Calculated properties

With DFT-r2SCAN, we obtain for Sr-doped tetragonal (P42/nmc) ZrO₂ with Sr on 3.12% of cation sites and compensating vacancies on 1.56% of O sites (clamped to the polar phase's (001) plane at -1% biaxial strain, in its own lowest orientation, one quasi-random Zr31SrO63 cell) (remark: not checked against measurements) a mean electronic dielectric constant of 5.01.

Calculations on Sr-doped tetragonal (P42/nmc) ZrO₂ with Sr on 9.38% of cation sites and compensating vacancies on 4.69% of O sites (stress-free, one quasi-random Zr29Sr3O61 cell) with DFT-r2SCAN (remark: not checked against measurements; the tetragonal cell is distorted, and is tetragonal only on average; the cell is held, and may deform if free; nearer to cubic than to tetragonal) yield a mean electronic dielectric constant of 4.88.

With DFT-HSE06, we obtain for Bi-doped tetragonal (P42/nmc) HfO₂ with Bi on 12.5% of cation sites and compensating vacancies on 3.12% of O sites (stress-free, one quasi-random Hf28Bi4O62 cell) (remark: not checked against measurements; the tetragonal cell is distorted, and is tetragonal only on average) a mean electronic dielectric constant of 4.63.

Calculations on the tetragonal P42/nmc phase of ZrO₂ with 6.25% of its cations replaced by La, one adjacent cation plane after another along the c axis of the polar phase, and 1.56% of its O atoms removed for charge neutrality (stress-free, Zr30La2O63 cell) with r²SCAN+rVV10 (remark: not checked against measurements) yield a mean electronic dielectric constant of 5.06.

With r²SCAN+rVV10, we obtain for Al-doped tetragonal (P42/nmc) ZrO₂ with Al on 6.25% of cation sites and compensating vacancies on 1.56% of O sites (clamped to the polar phase's (111) plane at -3% biaxial strain, in its own lowest orientation, one quasi-random Zr30Al2O63 cell) (remark: not checked against measurements; the tetragonal cell is distorted, and is tetragonal only on average) a mean electronic dielectric constant of 4.92.

Calculations on polar orthorhombic (Pca21) HfO₂ with Al on 12.5% of the cation sites and compensating vacancies on 3.12% of the O sites (stress-free, one quasi-random Hf28Al4O62 cell) with DFT-PBEsol (remark: not checked against measurements; a more distorted form of the stress-free polar phase is lower) yield a mean electronic dielectric constant of 4.88.

With DFT-r2SCAN, we obtain for monoclinic (P21/c) ZrO₂ with Ge on 6.25% of the cation sites, the dopants successively filling adjacent cation planes perpendicular to the polar phase's b axis (stress-free, Zr30Ge2O64 cell) (remark: not checked against measurements) a mean electronic dielectric constant of 4.80.

With DFT-r2SCAN, we obtain for Hf₀.₅Zr₀.₅O₂ in the tetragonal P42/nmc phase (clamped to the polar phase's (101) plane at -1% biaxial strain, in its own lowest orientation, one quasi-random Hf16Zr16O64 cell) (remark: not checked against measurements) a mean electronic dielectric constant of 4.91.

Calculations on Hf₀.₅Zr₀.₅O₂ in the tetragonal P42/nmc phase with 12.5% tellurium substitution on the cation sublattice (stress-free, one quasi-random Hf14Zr14Te4O64 cell) with DFT-HSE06 (remark: not checked against measurements; the tetragonal cell is distorted, and is tetragonal only on average; the cell is held, and may deform if free) yield a mean electronic dielectric constant of 4.61.

With DFT (LDA), we obtain for sub-stoichiometric tetragonal Hf₀.₇₅Zr₀.₂₅O₂ (P42/nmc) with 4.69% uncompensated vacancies on O sites (stress-free, one quasi-random Hf24Zr8O61 cell) (remark: not checked against measurements) a mean electronic dielectric constant of 6.16.

Calculations on Pca21-phase Hf₀.₅Zr₀.₅O₂ doped with 12.5% La and 6.25% Ge (cation-site basis) and containing 3.12% compensating O vacancies (O-site basis) (stress-free, one quasi-random Hf13Zr13La4Ge2O62 cell) with DFT-HSE06 (remark: not checked against measurements; the polar phase is strongly distorted) yield a mean electronic dielectric constant of 4.39.

With DFT-PBEsol, we obtain for cerium-doped ZrO₂ in the polar Pca2_1 phase, Ce on 18.8% of cation sites (stress-free, one quasi-random Zr26Ce6O64 cell) (remark: not checked against measurements) a mean electronic dielectric constant of 5.97.

With DFT (LDA), we obtain for P21/c HfO₂ with N substituting on 9.38% of anion sites, charge-balanced by O vacancies at 4.69% site concentration (stress-free, Hf32O55N6 cell) (remark: not checked against measurements) a mean electronic dielectric constant of 5.25.

With DFT-r2SCAN, we obtain for tetragonal (P42/nmc) HfO2 with La on 6.25% of the cation sites and compensating vacancies on 1.56% of the O sites (clamped to the polar phase's (111) plane at -1% biaxial strain, in its own lowest orientation, one quasi-random Hf30La2O63 cell) (remark: not checked against measurements; the tetragonal cell is distorted, and is tetragonal only on average) a mean electronic dielectric constant of 4.70.

With DFT (LDA), we obtain for polar orthorhombic (Pca21) ZrO₂ with Gd on 3.12% of the cation sites and F on 1.56% of the anion sites (stress-free, one quasi-random Zr31GdO63F cell) (remark: not checked against measurements) a mean electronic dielectric constant of 5.44.

With DFT-r2SCAN, we obtain for Ce-doped t-ZrO₂ (P42/nmc) at 12.5% of cation sites, with dopants filling successive neighbouring cation planes perpendicular to the polar-phase c axis (stress-free, Zr28Ce4O64 cell) (remark: not checked against measurements) a mean electronic dielectric constant of 5.33.

With DFT (LDA), we obtain for Dy-doped m-HfO₂ (P21/c), 12.5 cat% Dy, with 3.12% compensating O vacancies (stress-free, one quasi-random Hf28Dy4O62 cell) (remark: not checked against measurements) a mean electronic dielectric constant of 4.86.

Calculations on Zn-doped tetragonal (P42/nmc) Hf₀.₅Zr₀.₅O₂ with Zn on 6.25% of cation sites and compensating vacancies on 3.12% of O sites (stress-free, one quasi-random Hf15Zr15Zn2O62 cell) with DFT-HSE06 (remark: not checked against measurements) yield a mean electronic dielectric constant of 4.50.

Calculations on tetragonal (P42/nmc) HfO2 (clamped to the polar phase's (101) plane at +3% biaxial strain, in its own lowest orientation) with DFT-r2SCAN (remark: not checked against measurements; the tetragonal cell is distorted, and is tetragonal only on average) yield a mean electronic dielectric constant of 4.66.

Calculations on ZrO₂:In,Ta (12.5 and 12.5 cat%, respectively) in the monoclinic P21/c phase (stress-free, one quasi-random Zr24In4Ta4O64 cell) with r²SCAN+rVV10 (remark: not checked against measurements) yield a mean electronic dielectric constant of 4.92.

With DFT-r2SCAN, we obtain for La/Cl co-substituted tetragonal ZrO₂ of space group P42/nmc, with La on 3.12% of cation sites and Cl on 1.56% of anion sites (stress-free, one quasi-random Zr31LaO63Cl cell) (remark: not checked against measurements; the tetragonal cell is distorted, and is tetragonal only on average) a mean electronic dielectric constant of 4.97.

With r²SCAN+rVV10, we obtain for Hf₀.₅Zr₀.₅O₂:Ga,Ta (6.25 and 6.25 cat%, respectively) in the monoclinic P21/c phase (stress-free, one quasi-random Hf14Zr14Ga2Ta2O64 cell) (remark: not checked against measurements) a mean electronic dielectric constant of 4.76.

Calculations on P42/nmc HfO₂ containing 12.5 cation% Y, 6.25 cation% Ce and compensating vacancies on 3.12% of O sites (stress-free, one quasi-random Hf26Y4Ce2O62 cell) with DFT-HSE06 (remark: not checked against measurements; the tetragonal cell is distorted, and is tetragonal only on average) yield a mean electronic dielectric constant of 4.39.

With r²SCAN+rVV10, we obtain for polar orthorhombic (Pca21) HfO2 with N on 3.12% of the anion sites and F on 3.12% of the anion sites (stress-free, Hf32O60N2F2 cell) (remark: not checked against measurements) a mean electronic dielectric constant of 4.76.

Calculations on polar orthorhombic (Pca21) ZrO₂ with Co on 6.25% of the cation sites and compensating vacancies on 3.12% of the O sites (stress-free, one quasi-random Zr30Co2O62 cell) with DFT-HSE06 (remark: not checked against measurements) yield a mean electronic dielectric constant of 4.60.

With DFT-r2SCAN, we obtain for polar orthorhombic (Pca21) Hf₀.₅Zr₀.₅O₂ with Al on 18.8% of the cation sites and compensating vacancies on 4.69% of the O sites (stress-free, one quasi-random Hf13Zr13Al6O61 cell) (remark: not checked against measurements) a mean electronic dielectric constant of 4.52.

With DFT (LDA), we obtain for P42/nmc ZrO₂ containing 12.5 cation% La, 6.25 cation% Ce and compensating vacancies on 3.12% of O sites (stress-free, one quasi-random Zr26La4Ce2O62 cell) (remark: not checked against measurements; the tetragonal cell is distorted, and is tetragonal only on average) a mean electronic dielectric constant of 5.61.

With DFT-HSE06, we obtain for Zr-doped t-HfO₂ (P42/nmc) at 75% of cation sites, with dopants filling successive neighbouring cation planes perpendicular to the polar-phase c axis (stress-free, Zr24Hf8O64 cell) (remark: not checked against measurements) a mean electronic dielectric constant of 4.67.

Calculations on ZrO₂ in the tetragonal P42/nmc phase with 6.25% titanium substitution on the cation sublattice (clamped to the polar phase's (111) plane at -1% biaxial strain, in its own lowest orientation, one quasi-random Zr30Ti2O64 cell) with DFT (LDA) (remark: not checked against measurements) yield a mean electronic dielectric constant of 5.68.

With DFT (LDA), we obtain for polar orthorhombic (Pca21) HfO₂ with Y on 3.12% of the cation sites and Ta on 3.12% of the cation sites (stress-free, one quasi-random Hf30YTaO64 cell) (remark: not checked against measurements) a mean electronic dielectric constant of 5.17.

With r²SCAN+rVV10, we obtain for Co-doped tetragonal (P42/nmc) ZrO₂ with Co on 3.12% of cation sites and compensating vacancies on 1.56% of O sites (stress-free, one quasi-random Zr31CoO63 cell) (remark: not checked against measurements) a mean electronic dielectric constant of 5.09.